Computed values

* amorphous mixed oxide of indium, gallium and zinc in the atomic proportions 1:1:2, O atom (bonded to 1 In, 1 Ga and 2 Zn at 1.82 to 2.54 Å), defect-free, melt-quenched sample 6: DFT (r2SCAN) (remark: such values missed their lab check; a learned potential made the glass; the sign means little, as η is near 1) NQCC C_Q for ¹⁷O -2.88 MHz, electric field gradient asymmetry parameter 0.93
* an adlayer of NO on Al/Rh-terminated RhAl(110), 1.01 nm² cell: optB88-vdW//rev-vdW-DF2 (remark: not checked against measurements; at best metastable in rev-vdW-DF2; lies above a mixture of thinner and denser layers in rev-vdW-DF2) mean adsorption energy per adsorbate at 12.9 per nm² (negative values mean binding) -1.31 eV
* gallium nitride [P6_3mc], ordered alloy with Sc on 1 of 4 Ga sites, wurtzite, charge-neutral Ga3ScN4 supercell, space group P3m1, Sc occupying entire (0001) planes, uniaxial tension along [0001], other stress components relaxed: DFT (r2SCAN) d(Sc–N) of the most stretched bond at tensile strain ε = 0% 2.133 Å, d(Sc–N) of the most stretched bond at tensile strain ε = 1% 2.145 Å, d(Sc–N) of the most stretched bond at tensile strain ε = 2.5% 2.165 Å, d(Sc–N) of the most stretched bond at tensile strain ε = 5% 2.206 Å, d(Sc–N) of the most stretched bond at tensile strain ε = 7.5% 2.258 Å, d(Sc–N) of the most stretched bond at tensile strain ε = 10% 2.319 Å
* initially bare cubic TaN(100), after replacing 7.8 N per nm² by O, reaction N(surface) + H2O(g) + 1/2 H2(g) → O(surface) + NH3(g), 0.77 nm² slab cell: rev-vdW-DF2//r2SCAN+rVV10 (remark: not checked against measurements; a rebuilt layer, which a real surface needn't reach; the starting surface has a lower form) mean energy change of the reaction on going from zero to this coverage -0.84 eV, interval-averaged reaction energy (coverage from 5.2/nm² to the current coverage) -1.20 eV
* a shorted capacitor of polar (Pca21) ZrO2 (001) between Pd(111) electrodes, 8 cation planes thick, fcc Pd strained to fit the film, abrupt single-domain model, polarization counted from cubic fluorite, planes counted from the interface that the polarization points away from: r2SCAN+rVV10 (remark: not checked against measurements; the electrode is strained by up to 5.9%) layer-resolved density of states at EF for cation layer 7 0.0071 per eV per cation, layer-resolved density of states at EF for cation layer 8 0.036 per eV per cation
* InAl7N8 [Cm], interstitial Si, an ordered alloy: r2SCAN with HSE06 band edges (remark: a lower state may be missing; a charge may not be stable) lowest stable net charge -2 e
* HfF4(100), reaction Hf* + 4 F* + 2 CO(g) → Hf vacancy + HfF4(CO)2(g) at a top Hf atom (originally bonded to 6 F), 1.52 nm² slab cell: rev-vdW-DF2//r2SCAN+rVV10 (remark: not checked against measurements) overall reaction energy per removed atom 2.19 eV
* gas-phase reaction Al(CH3)3 + Si(OCH3)(OSiH3)3 → Al(OSi(OSiH3)3)(CH3)2 + C2H6, second reactant: a molecular model of a methoxy group; surface modeled: silica: transition-state theory with Eckart tunneling on r2SCAN-D4//ωB97X-D3(BJ) (remark: not checked against measurements) log10 of the bimolecular rate constant in cm³/(molecule·s) at 100 °C (high-pressure limit) -36.0, log10 of the bimolecular rate constant in cm³/(molecule·s) at 200 °C (high-pressure limit) -31.7, log10 of the bimolecular rate constant in cm³/(molecule·s) at 300 °C (high-pressure limit) -28.9, log10 of the bimolecular rate constant in cm³/(molecule·s) at 400 °C (high-pressure limit) -26.8
* the reaction CH2N* → CH2* + N* on Al3Ti(110): non-spin-polarized r2SCAN+rVV10//rev-vdW-DF2 in VASP (remark: the same calculation in rev-vdW-DF2 missed its lab check; these minima needn't be the lowest) activation barrier of the forward step, referenced to the local minimum just before the saddle point 1.158 eV, barrier of the reverse reaction from the nearest minimum on the product side of the transition state 1.445 eV
* Zr at the coincidence interface of Cu(111) with N-terminated TiN(111), one solute atom per 0.66 nm², matched at 4:3 surface cells, rotated by 30°, TiN strained by -2.4% and -2.4%: DFT (r2SCAN) (remark: this method missed its lab check; an idealized interface, with no sites tried inside the TiN; the two sides sheared, so it depends on the coverage) Rice-Wang embrittlement energy per solute atom, signed negative for embrittlers and positive for cohesion enhancers, solute ending up on the TiN fracture surface -1.93 eV, ΔW_sep (solute on the TiN fracture surface) -0.47 J m-2
* zinc-blende boron arsenide, indium substitutional on boron, neutral charge state, defect density 1×10²⁰ cm⁻³: PBEsol (partly with r2SCAN force constants) + T-matrix and Boltzmann transport (remark: the same calculation in r2SCAN missed its lab check; from a small supercell, whose images affect the defect strongly) reduction in lattice thermal conductivity at 300 K 89 %, increase in inverse thermal conductivity at 300 K 6.7 m K/kW
* aqueous [Cr(C3H4N2)(OH)(H2O)4]²⁺, octahedral, quartet, ligand bound by 1 ring N, protonated at ring N; ligand, in any protonation state: pyrazole: ωB97M-V/SMD//B3LYP-D4 with no outer waters Wiberg bond index (WBI) for Cr–N(ligand ring) 0.43, chromium–hydroxo Wiberg bond order (WBO) 0.69, lowest Cr–H2O bond order (Wiberg) 0.25, maximum chromium–water bond order (Wiberg) 0.33
* Co(tmeda)Cl2/SiH3Cl thermal ALD of CoSi2 on Si-terminated CoSi2(111), doses: 10 Pa for 2 s then 100 Pa for 10 s, with 5 s purges, tmeda: tetramethylethylenediamine: a mean-field microkinetic model on r2SCAN+rVV10//rev-vdW-DF2 (worse than guessing on published processes) (remark: this model missed its lab check; growth from the precursor alone may be false; the precursor already loosens a ligand as it lands; the model has no sink for the precursor's carbon, so any that stays limits growth; some by-products' volatility is assumed; saturation is unsure, as dense layers rebuild the surface; self-limited growth; the amount may depend on the film's assumed reach) net growth per cycle (GPC) of Co at 400 °C 9.5 atoms/nm², net growth per cycle (GPC) of Si at 400 °C 19 atoms/nm²
* porous organosilicate glass (SiCOH) with two methyl groups to three Si (modelled as Si27C18O45H54), reaction Si-O + HF → Si-F + H-O of one molecule with one Si-O bond, at one 1.62 Å bond picked for a low transition state, with the attacked Si bonded to 3 O and 1 C, and the leaving O to 2 Si at an angle of 136° to the bond: r2SCAN+rVV10 (remark: this method missed its lab check on reaction energies; the glass is a bond-switching model) product-state energy with the free molecule plus empty glass as the zero of energy (negative = more stable) -0.25 eV
* alpha-alumina, phosphorus substitutional on aluminum, uncharged defects at 1E20/cm3, mean over crystal directions: HSE06 (partly with r2SCAN force constants) + T-matrix and Boltzmann transport (remark: the same calculation in r2SCAN missed its lab check) phonon thermal conductivity at 300 K with the defect's mass mismatch but unchanged force constants 37.2 W m⁻¹ K⁻¹, lattice thermal conductivity κL at 300 K including only the force-constant perturbation of the defect 30.3 W m⁻¹ K⁻¹
* gaseous B(PH3), name: (phosphine)boron: ωB97X-D3(BJ) (remark: a ground state's spin is unsure) zero-point vibrational energy (ZPVE) 0.712 eV, lowest normal-mode frequency (harmonic) 217 1/cm, maximum harmonic wavenumber ν̃_max 2519 1/cm
* cubic indium phosphide [F-43m], silicon substitutional on phosphorus, spin magnetic moments of 1 and 0 μB in charge states 0 and -1, respectively: hybrid DFT (HSE06) (remark: such values missed their lab check) effective phonon frequency ħΩ for charge state 0 in the 0/-1 configuration coordinate diagram 13 meV, Franck–Condon energy EFC in final charge state -1, from the ground-state geometry of initial charge state 0 0.17 eV, SHR in charge state -1, from the geometry of charge state 0 8.4, effective phonon frequency ħΩ for charge state -1 in the 0/-1 configuration coordinate diagram 18 meV, emission linewidth at 0 K for electron capture by the 0 charge state 0.15 eV
* Na single atom on free-standing 1H-phase MoS2 monolayer with one Re dopant occupying one Mo site, adsorption configuration, supercell of 81 atoms excluding the adatom: r2SCAN+rVV10 highest occupied level relative to vacuum on the atom side -3.89 eV, lowest unoccupied level relative to vacuum on the atom side -3.59 eV
* interstitial H in amorphous Ga-Zn oxide (Ga:Zn = 5:1), mean over sites, Fermi level at the conduction band minimum, against ½H2: DD-PBE0 (remark: a learned potential made the glass; not checked against measurements; some of its traps are shallow in r2SCAN, and may ionise in a larger cell) energy required to form the defect in charge state -1 -0.11 eV
* zinc-blende GeSi [F-43m], Ta on Si's site: DD-RSH-CAM (remark: spin-orbit coupling matters here, and is left out; less sure for a partly filled d or f shell) trap level Et − Ev (+/0) 0.35 eV, trap depth Ec − Et (+/0) 0.65 eV, trap level Et − Ev (0/-) 0.70 eV, trap depth Ec − Et (0/-) 0.31 eV
* SiO2 on (11-20) 4H-SiC, Si atom (bonded to 4 O at 1.58 to 1.66 Å; 1.7 Å into the amorphous SiO2 from the interface) in a stack: HSE06 ΔSCF (remark: atoms' shifts narrowly missed their lab check; one small model of the interface; the frozen core made Si's shifts 12% too large in test molecules; includes this model's interface dipole) ΔBE(Si 2p) vs. the 4H-SiC interior mean 2.01 eV
* gas-phase dissociative electron attachment e⁻ + MgCl(NMe2) → Mg(NMe2) + Cl⁻: ωB97M-V//ωB97X-D3(BJ) (remark: not checked against measurements) thermodynamic threshold energy at 0 K 1.32 eV
* adsorbed N(CH3)2 on the Al/Sc-terminated (111) surface of Al3Sc, slab cell with a surface area of 1.16 nm²: rev-vdW-DF2 (remark: the surface itself rearranges) Φ(θ = 6.0 nm⁻²) 3.31 eV, Δq_Bader per adsorbate (mean, negative for electron gain) at 6.0 nm⁻² -0.74 e
* Rh2Si [Pnma], randomly placed Si vacancies, 6.2 defects per 100 lattice sites, i.e. 19% of the Si sublattice: DFT (PBEsol) (remark: the perfect host distorts too) density ρ 10.1 g/cm3, ΔV/V0 vs. the defect-free crystal with equal site count (uncertainty ≥ 0.5 percentage points) -3.4 %
* adsorbed CCHCH(C)O on Ir(111): rev-vdW-DF2 (remark: this method missed its lab check) energy of formation from CH4(g), H2O(g) and H2(g) 5.27 eV
* the reaction TaF5* + Si* → TaF4* + SiF* on Si-terminated TaSi2(10-12): harmonic transition-state theory on r2SCAN+rVV10//rev-vdW-DF2 (remark: the same calculation in rev-vdW-DF2 missed its lab check on barriers) log10 of the forward reaction rate per site in s⁻¹ at unit coverages and 200 °C 5.0, log10 of the forward reaction rate per site in s⁻¹ at unit coverages and 300 °C 6.3, log10 of the forward reaction rate per site in s⁻¹ at unit coverages and 400 °C 7.2, log₁₀(k_−1/s⁻¹), reverse step, per site with θ = 1 for each reacting adsorbate, T = 300 °C 1.0
* rock-salt MgO with 8 Be for Mg in 16 formula units, lowest arrangement found, stress-free, space group P1, pseudocubic axes a ≤ b ≤ c, single domain at 0 K and fixed strain: DFT-LDA (remark: the same calculation in r2SCAN+rVV10 missed its lab check; the rock-salt cell is probably only metastable; the rock-salt cell is far from its ideal form; r2SCAN+rVV10 misses the rise in permittivity seen in real (Be,Mg)O films) lowest principal static dielectric constant 8.45, intermediate principal value of the static permittivity tensor 9.18, largest principal zero-frequency dielectric constant 10.1
* bare Ru(0001) surface versus a methylated amorphous SiO2 surface used to model SiOCH, with 2.8 Si-CH3 and 1.4 OH per nm², initial uptake of bis(ethylcyclopentadienyl)ruthenium after the inhibitor iodoethane (100 Pa; a full layer wherever it stays), at 10 Pa precursor: transition-state theory on r2SCAN+rVV10 (no better than guessing on published processes) (remark: this method missed its lab check on sticking probabilities; first steps on ideal surfaces, not a film's selectivity; one patch of a glass that a learned potential made; the slab may have a lower form; this approach missed its lab check on selectivity; uptake on Ru(0001) is rough; uptake on SiOCH may be too high) log10 of the uptake selectivity for Ru(0001) over SiOCH (ratio of rates) at 250 °C 12.1, log10 of the uptake selectivity for Ru(0001) over SiOCH (ratio of rates) at 350 °C 9.3
* Rh(111) with one atom added on the surface, reaction Rh* + 2 HCl(g) + CO(g) → RhCl2(CO)(g) + H2(g) at the added Rh atom (originally bonded to 3 Rh), 1.55 nm² slab cell: rev-vdW-DF2//r2SCAN+rVV10 (remark: not checked against measurements; its electronic state is in doubt; r2SCAN+rVV10's magnetism here may be an artefact) overall reaction energy per removed atom -0.75 eV
* gaseous Si(CH2Ph)(OMe)3, name: (benzyl)trimethoxysilane: ωB97X-D3(BJ) maximum bond angle θ(O-Si-O) 111 °
* aqueous cleavage of the Si-O bond of Si(OH)2(O⁻)-OSiH3 (a cluster model of SiO2 in an alkali) by water (helped by H3PO4), extra explicit waters: 3, etchant: 1 M, mechanism: associative: LC-ωPBE-D3(BJ)/SMD//B3LYP-D4 (remark: this method missed its lab check) ΔG of the reactant complex vs. separated reactants (25 °C) -54.6 kJ mol⁻¹, activation free energy from the separated reactants to the first transition state (Si–O bond formation) at 25 °C -7.6 kJ mol⁻¹, Gibbs free energy of the first intermediate (adduct) relative to the separated reactants at 25 °C -14.9 kJ mol⁻¹, ΔG of the second intermediate vs. separated reactants (adduct, 25 °C) -8.7 kJ mol⁻¹, Gibbs energy of the third reaction intermediate (adduct) minus the summed Gibbs energies of the individual reactants at 25 °C -1.8 kJ mol⁻¹, ΔG(TS4) vs. separated reactants (Si–O cleavage, 25 °C) 3.3 kJ mol⁻¹
* Si–Cl bond cleavage in SiH3-Cl by HF in aqueous solution, extra explicit waters: 3, etchant: 1 M, mechanism: associative: PBE0-D3(BJ)/SMD//B3LYP-D4 (remark: this method missed its lab check; the change with temperature is unreliable; rough, as its top isn't a saddle) log10 of the pseudo-first-order Eyring rate constant per bond in s⁻¹ at 80 °C and 1 mol/L etchant 5.4